Calculated properties

Task: estimate the Boltzmann equation in r²SCAN, with Cu's mass set to 10.8 result for delafossite CuAlO2 [R-3m] (temperature: 300, mass of: Cu, mass: 10.8).
Answer: average lattice thermal conductivity at 300 K (BTE, r2SCAN) with the atomic mass of one element changed 62.45 W m-1 K-1, lattice thermal conductivity along the most conductive direction at 300 K (BTE, r2SCAN, atomic mass of one element changed) 71.80 W m-1 K-1, r2SCAN BTE phonon thermal conductivity κ_ph in the direction of poorest heat conduction at 300 K, with one element assigned a different mass 57.77 W m-1 K-1, κ_lat anisotropy ratio (max/min) at 300 K from the r2SCAN phonon BTE with mass substitution on a single element 1.24, mean phonon thermal conductivity of the isotopically pure crystal at 300 K from the Boltzmann transport equation in r2SCAN, with the mass of one element altered 63.04 W m-1 K-1 and average phonon linewidth-to-frequency ratio at 300 K from the r2SCAN Boltzmann transport equation with the mass of one element modified 0.74 %

Q: What does r²SCAN give for ZrCu6Ga6 [Immm, no. 71]?
A: The spin polarization of the current (negative for minority spin) is 0.00 %, the smallest principal value of the plasma frequency tensor is 4.85 eV, the maximum plasma frequency over all directions is 5.23 eV, the resistivity × mean free path (ρλ) is 16.3 10⁻¹⁶ Ω m², the resistivity × electron MFP, best axis is 15.1 10⁻¹⁶ Ω m² and the worst-axis ρλ product is 17.6 10⁻¹⁶ Ω m².

Task: estimate the r²SCAN result for the (010) face of ZrW2N4 [Cc, no. 9].
Answer: ionisation energy 5.04 eV

Q: What does r²SCAN+rVV10 give for wurtzite magnesium telluride (temperature: 300)?
A: The c-axis lattice thermal conductivity at 300 K from the Boltzmann transport equation with r2SCAN is 15.11 W m-1 K-1.

Task: estimate the r²SCAN+rVV10 result for AgHgInS3 [C222_1, no. 20].
Answer: enthalpy of formation -0.43 eV/atom

Task: estimate the r²SCAN result for Ag2HgSiTe4 [Pmn2_1, no. 31].
Answer: BTE-calculated LTC along the a axis at 300 K using r2SCAN 0.55 W m-1 K-1, lattice thermal cond. κ_latt ∥ b (T = 300 K, r2SCAN, Boltzmann eq.) 0.42 W m-1 K-1, c-axis lattice thermal conductivity at 300 K from the Boltzmann transport equation with r2SCAN 0.54 W m-1 K-1, phonon mean-free-path at a normalised accumulated thermal conductivity of 0.5 at 300 K (Peierls–Boltzmann equation, r²SCAN) 52.4 nm, isotopically pure average lattice thermal conductivity at 300 K (r2SCAN, BTE) 0.51 W m-1 K-1 and fractional four-phonon contribution to the inverse lifetime of heat-carrying phonons at 300 K from Boltzmann transport theory at the r2SCAN level 30.7 %

Q: What does r²SCAN give for the (001) face of Be2Mn2Al3Rh5Se16 [P2/m, no. 10]?
A: The γ_surf is 0.61 J m-2.

Task: estimate the r²SCAN result for K5AlO4 [Pbca, no. 61].
Answer: V/N 18.5 Å³/atom

Q: What does r²SCAN give for Hf4Ta5C6 [Cm]?
A: The bulk modulus B_0 is 245 GPa.

Q: What does r²SCAN give for Nb2GeSi2As [P4mm, no. 99]?
A: The V/N is 16.2 Å³/atom.

Q: What does HSE give for CuAlSi2As4 [Pc]?
A: The κ_lat (a axis, 300 K, HSE06 BTE) is 22.36 W m-1 K-1, the phononic thermal conductivity κ_ph parallel to the crystallographic b axis at 300 K from the BTE at the HSE06 level is 20.97 W m-1 K-1, the c-axis κ_l at T = 300 K obtained by solving the BTE at the HSE06 level is 20.47 W m-1 K-1, the phonon MFP at 50% of cumulative κ_L at 300 K from the HSE06 Boltzmann transport equation is 385.7 nm, the mean phonon thermal conductivity κ_ph at 300 K for isotopically pure material (Boltzmann transport, HSE06) is 21.44 W m-1 K-1 and the proportion of heat-carrying phonon scattering due to 4-phonon interactions at 300 K (Peierls-Boltzmann equation, HSE06 hybrid functional) is 11.1 %.

Q: What does r²SCAN+rVV10 give for Mg2In4Se3S5 [R3m, no. 160]?
A: The V/N is 23.5 Å³/atom.

Q: What does r²SCAN give for Cs2WO2F4 [Cm, no. 8]?
A: The elastic shear modulus is 12 GPa and the elastic modulus is 31 GPa.

Q: What does HSE give for Mg2CdTe3 [Imm2, no. 44]?
A: The computed lowest direct bandgap is 2.69 eV.

Q: What does HSE give for SrB2C8 [C2/c, no. 15]?
A: The magnetization M is 0.00 μB/atom.

Task: estimate the r²SCAN result for Cs4Hg3Zn3Si2Se12 [C2/c, no. 15].
Answer: V/N 30.9 Å³/atom

Task: estimate the HSE result for ordered InAs0.5P0.5 [I-42d, no. 122].
Answer: enthalpy of formation -0.34 eV/atom

Task: estimate the strained cells' levels (r²SCAN, without spin-orbit coupling) result for ThAl4C4 [I4/m] (temperature: 900, bands: hse06, carriers: electrons, doping: 19).
Answer: electron DP constant 3.3 eV

Q: What does Meep, on r²SCAN with the gap of HSE06 give for Bi6O6TeBr4 [Amm2, no. 38]?
A: The wire-grid polarizer extinction ratio at 248 nm is 43.1 dB and the optical transmission through the wire-grid polarizer (WGP) at 248 nm is 37 %.

Task: estimate the r²SCAN result for K3Li2AlGe2S8 [P1, no. 1].
Answer: elastic shear modulus 6 GPa and elastic modulus 16 GPa

Q: What does r²SCAN give for tantalum oxyphosphate [Cc, no. 9]?
A: The elastic shear modulus is 56 GPa and the elastic modulus is 136 GPa.

Task: estimate the LDA result for the (001) face of Pd2Zn [I4/mmm, no. 139].
Answer: E_vac − E_F 5.30 eV

Q: What does r²SCAN+rVV10 give for CoTe3 [Pnnm, no. 58]?
A: The V/N is 24.1 Å³/atom.

Task: estimate the r²SCAN result for RbNaHgSnTe4 [I-4].
Answer: magnetization M 0.00 μB/atom